Task: estimate the DFT-r2SCAN result for Al (space group Fm-3m) (in tension along [210], other stresses relaxed).
Answer: deformation energy ΔE at 15% strain in tension 71.4 meV atom⁻¹ and deformation energy ΔE at 17.5% strain in tension 86.6 meV atom⁻¹

Q: What does r2SCAN-D4//ωB97X-D3(BJ) give for gaseous TaMe3 (name: trimethyltantalum) (remark: a ground state's spin is unsure)?
A: The Eel(S = 1) − Eel(S = 0) is 0.06 eV.